a-InGaZnO4 cooled at a rate of 270 × 10¹² K/s, Ga atom (neighbours O at 1.87, 1.87 and 1.87 Å; H at 1.53 Å; nearest metal Zn at 3.02 Å; 1.53 Å from the defect) at an O vacancy with one H 4.6 Å away (charge +1; as H on metal; the missing O was bonded to 1 In and 3 Zn; the metals nearest to the vacant site are Zn at 1.9 Å, Zn at 2.3 Å, In at 2.6 Å, Zn at 2.9 Å and Ga at 3.2 Å)
functional: HSE06 on r²SCAN geometries
remark: such values missed their lab check; a learned potential made the glass; includes a lasting rearrangement of the glass
gallium-71 quadrupolar coupling C_Q: -30.0 MHz
electric-field-gradient (EFG) asymmetry η: 0.16